First-principles data

With rVV10, we obtain for SnZr2S3Se3 (space group P3m1) a bulk modulus of 36 GPa.
With MACE-MPA-0 (machine-learned potential), we obtain for Cu₂CdPbTe₄ (space group I4̄2m) a bulk modulus of 36 GPa.
Calculations on NiAu5Sn6 (space group R-3) with GGA-PBEsol yield a bulk modulus of 94 GPa.
Calculations on HfTiInAl (space group P4mm) with GGA-PBEsol yield a bulk modulus of 112 GPa.
With GGA-PBEsol, we obtain for Pb₃CdSe₂Te₂ (space group R3m) a bulk modulus of 52 GPa.
Calculations on LiCdSBr (space group P3m1) with GGA-PBEsol yield a bulk modulus of 36 GPa.
Calculations on BaTiN₂ (space group P4/nmm) with optPBE-vdW yield a bulk modulus of 105 GPa.
Calculations on In₅Ga₂P₃As₄ (space group R3m) with PET-OMAD-S (machine-learned potential) yield a bulk modulus of 61 GPa.
With LDA, we obtain for In₆P₂AsSb₃ (space group P3m1) a bulk modulus of 54 GPa.
With SevenNet-l3i5 (machine-learned potential), we obtain for Cs₂S₂O₅ (space group P1) a bulk modulus of 12 GPa.
With GGA-PBEsol, we obtain for Sc5Y3N8 (space group R-3m) a bulk modulus of 193 GPa.
Calculations on NaRhGa (space group P4/nmm) with r²SCAN yield a bulk modulus of 39 GPa.
With GGA-PBEsol, we obtain for HfZr5Ga3N3 (space group Cm) a bulk modulus of 156 GPa.
Calculations on LaIrH₆ (space group R3̄m) with vdW-DF-cx yield a bulk modulus of 77 GPa.
Calculations on Sn4C5 (space group I4/m) with GGA-PBEsol yield a bulk modulus of 114 GPa.
With HSE, we obtain for WNi3Ga2 (space group P4/mmm) a bulk modulus of 205 GPa.
Calculations on Ba₃SrPb₂S₈ (space group C2) with HSE yield a bulk modulus of 29 GPa.
Calculations on InGaPSb (space group P222₁) with GGA-PBEsol yield a bulk modulus of 58 GPa.
With GGA-PBEsol, we obtain for Be2CuGaSe4 (space group I-42m) a bulk modulus of 76 GPa.
With PET-MAD-S 1.6+D3(BJ) (machine-learned potential), we obtain for Rb₂NaAgTiSe₄ (space group C222) a bulk modulus of 20 GPa.
Calculations on CsBeAs (space group P6₃/mmc) with PET-MAD-S 1.6 (machine-learned potential) yield a bulk modulus of 38 GPa.
Calculations on Sr₂CdO₃ (space group Imm2) with r²SCAN yield a bulk modulus of 100 GPa.
Calculations on Ag2HgSnS2TeSe (space group P1) with GGA-PBEsol yield a bulk modulus of 50 GPa.
Calculations on Pt6CdAg3 (space group Pm) with PET-MAD-S 1.6 (machine-learned potential) yield a bulk modulus of 167 GPa.